Simulation summary

Task: estimate the r2SCAN+rVV10 with HSE06 band edges result for monolayer SnS on Cd(0001) (remark: this method failed a lab check: a barrier's change between two contacts, against spectra).
Answer: n-type barrier height 0.753 eV and p-type barrier height 1.385 eV

Q: What does r2SCAN+rVV10 give for Al (100) covered by monoclinic Al2O3 (100) (remark: this method missed its lab check)?
A: The total (electronic + ionic) dielectric constant of the film's bulk phase along the interface normal is 8.03 and the clamped-ion bulk permittivity of the film material in the film thickness direction is 3.01.

Q: What does r2SCAN with hybrid band edges give for the a-La0.9B0.1O1.5/GaN interface (remark: a learned potential made the glass; this method failed a lab check: barrier for electrons)?
A: The CBO (insulator relative to the semiconductor) is 1.573 eV.

Q: What does r2SCAN give for amorphous SiO2/largely crystalline HfO2 with a mixed oxide layer of 75% Ce and 25% Nb (remark: a learned potential made the glass)?
A: The shift in threshold voltage is -0.548 V, the thickness increase is 3.092 Å and the energy relative to the crystalline oxide, normalised per cation is 0.404 eV.

Task: estimate the r2SCAN+rVV10 result for Ge (100) covered by a-SiO2, slab 2 of 3 (remark: an idealized interface; not checked against measurements).
Answer: inverse interface capacitance with both electronic and lattice screening 0.5 m²/F and interface contribution to EOT (relaxed ions) 0.2 Å

Task: estimate the r2SCAN+rVV10 result for LaSe (100) covered by HoS (100).
Answer: work of separation 0.71 J/m2, minimum interfacial distance 3.03 Å and work function difference (film minus the substrate) -0.02 eV

Task: estimate the r2SCAN with HSE06 band edges result for the Sc3Si5–Si (100) interface, with interfacial C (remark: this method failed its lab check).
Answer: n-type barrier height 0.03 eV and p-type barrier height 1.09 eV

Task: estimate the r2SCAN+rVV10 result for hexagonal CdSe (0001)A covered by Ti2GaN (0001) (remark: this method failed a lab check: work of separation).
Answer: work of separation 2.71 J/m2

Task: estimate the r2SCAN with HSE06 band edges result for the Ti3Au–InP (100) interface (remark: this method failed its lab check).
Answer: n-type barrier height 0.40 eV and p-type barrier height 0.94 eV

Q: What does r2SCAN+rVV10 with HSE06 band edges give for I41/amd YSi2(001) on F-43m SiC(100) (remark: this method failed a lab check: a barrier's change between two metals on one substrate)?
A: The n-type barrier height is 0.61 eV and the p-type barrier height is 1.61 eV.

Task: estimate the r2SCAN+rVV10 with HSE06 band edges result for Fm-3m Co(111) on Fm-3m K2Se(111) (remark: this method failed a lab check: a barrier's change between two metals on one substrate).
Answer: n-type barrier height -0.36 eV and p-type barrier height 3.32 eV

Q: What does r2SCAN+rVV10 with HSE06 band edges give for a Zn2SnO4 (001) [spinel (100)]/ZnGa2Te4 (100) stack?
A: The VBO (film relative to the substrate) is -0.81 eV and the CBO (film relative to the substrate) is 0.46 eV.